{"compound": "monoclinic SnGaF5", "space_group": "C2/c", "method": "r²SCAN", "density [g/cm³]": 4.81, "energy above competing phases [meV/atom]": 20, "cohesive energy [eV/atom]": 4.17}
{"compound": "rhombohedral LuGaB2O6", "space_group": "R-3", "method": "r²SCAN+rVV10", "density [g/cm³]": 6.12, "energy above competing phases [meV/atom]": 5, "cohesive energy [eV/atom]": 6.58}
{"compound": "orthorhombic ordered Ba0.25Sr5.75SnO8", "space_group": "Cmmm", "method": "r²SCANh", "density [g/cm³]": 5.00, "energy above competing phases [meV/atom]": 41}
{"compound": "monoclinic TcNb7Li24O32", "space_group": "Cm", "method": "r²SCAN", "density [g/cm³]": 4.02, "energy above competing phases [meV/atom]": 6, "cohesive energy [eV/atom]": 5.36}
{"compound": "orthorhombic PbHf3N", "space_group": "Cmcm", "method": "r²SCAN", "density [g/cm³]": 13.57, "energy above competing phases [meV/atom]": 11, "cohesive energy [eV/atom]": 6.20, "states at Fermi level [per eV per atom]": 0.37}
{"compound": "cubic Pd3TlO4", "space_group": "Fm-3m", "measured": "density = 8.74 g/cm³ (cubic)", "method": "r²SCAN", "density [g/cm³]": 8.76, "energy above competing phases [meV/atom]": -95, "cohesive energy [eV/atom]": 3.93}
{"compound": "orthorhombic Ta3Sm2O8S2", "space_group": "Pnnm", "method": "r²SCAN", "density [g/cm³]": 8.05, "energy above competing phases [meV/atom]": -6}
{"compound": "half-Heusler PdMgSb", "method": "r²SCAN", "density [g/cm³]": 6.73, "energy above competing phases [meV/atom]": -52, "cohesive energy [eV/atom]": 3.45, "states at Fermi level [per eV per atom]": 0.40}
{"compound": "orthorhombic La4P3Se", "space_group": "Cmmm", "method": "r²SCAN+rVV10", "density [g/cm³]": 5.44, "energy above competing phases [meV/atom]": 0, "cohesive energy [eV/atom]": 5.77, "states at Fermi level [per eV per atom]": 0.25}
{"compound": "rhombohedral Pb3B2O6", "space_group": "R-3", "method": "r²SCAN+rVV10", "density [g/cm³]": 6.79, "energy above competing phases [meV/atom]": 55, "cohesive energy [eV/atom]": 5.43}
{"compound": "trigonal Ru3Sr6O14", "space_group": "P3", "method": "r²SCAN+rVV10", "density [g/cm³]": 5.04, "energy above competing phases [meV/atom]": 111, "cohesive energy [eV/atom]": 5.32}
{"compound": "cubic SnMnPd2", "space_group": "Fm-3m", "method": "r²SCAN", "density [g/cm³]": 9.81, "energy above competing phases [meV/atom]": -4, "cohesive energy [eV/atom]": 4.19, "states at Fermi level [per eV per atom]": 0.38}
{"compound": "YAlC", "space_group": "Cmcm", "method": "r²SCAN+D4", "density [g/cm³]": 3.99, "energy above competing phases [meV/atom]": 195, "states at Fermi level [per eV per atom]": 0.19}
{"compound": "hexagonal TlPt", "space_group": "P6/mmm", "method": "r²SCAN", "density [g/cm³]": 15.16, "cohesive energy [eV/atom]": 4.03, "states at Fermi level [per eV per atom]": 0.271}
{"compound": "triclinic Y3K9Si12O32F2", "space_group": "P-1", "method": "r²SCAN", "density [g/cm³]": 2.86, "energy above competing phases [meV/atom]": -20, "cohesive energy [eV/atom]": 5.95}
{"compound": "2H-MoSe2", "measured": "density = 6.9 g/cm³ (hexagonal, 298 K)", "method": "rev-vdW-DF2", "density [g/cm³]": 6.85, "energy above competing phases [meV/atom]": -266}
{"compound": "rhombohedral WIn6O12", "space_group": "R-3", "method": "PBEsol", "density [g/cm³]": 7.55, "energy above competing phases [meV/atom]": 16}
{"compound": "tetragonal Pt4DyAs3", "space_group": "P4/mmm", "method": "r²SCAN", "density [g/cm³]": 13.05, "energy above competing phases [meV/atom]": 335, "states at Fermi level [per eV per atom]": 0.49}
{"compound": "orthorhombic AgSr", "space_group": "Pnma", "measured": "AgSr (orthorhombic, Pnma): density = 5.13 g/cm³ (X-ray diffraction)", "method": "r²SCAN+rVV10", "density [g/cm³]": 5.25, "energy above competing phases [meV/atom]": -32, "cohesive energy [eV/atom]": 2.82, "states at Fermi level [per eV per atom]": 0.52}
{"compound": "orthorhombic CdCu2GeTe2S2", "space_group": "Fmm2", "method": "r²SCAN+rVV10", "density [g/cm³]": 5.56, "energy above competing phases [meV/atom]": 62, "cohesive energy [eV/atom]": 3.41}
{"compound": "triclinic WBi14O24", "space_group": "P1", "method": "r²SCAN", "density [g/cm³]": 8.70, "energy above competing phases [meV/atom]": 5, "cohesive energy [eV/atom]": 4.18}
{"compound": "La3Cu4Sb4", "space_group": "Immm", "method": "r²SCAN", "density [g/cm³]": 7.33, "energy above competing phases [meV/atom]": 123, "cohesive energy [eV/atom]": 4.16, "states at Fermi level [per eV per atom]": 0.57}
{"compound": "LaPd8Cu4", "space_group": "I4/mmm", "method": "r²SCAN", "density [g/cm³]": 10.44, "energy above competing phases [meV/atom]": -3, "cohesive energy [eV/atom]": 4.36, "states at Fermi level [per eV per atom]": 0.37}
{"compound": "vysotskite (PdS)", "measured": "density = 6.728 g/cm³ (tetragonal, single crystal), cohesive energy = 3.8 eV per atom", "method": "r²SCAN", "density [g/cm³]": 6.61, "energy above competing phases [meV/atom]": -128, "cohesive energy [eV/atom]": 3.99}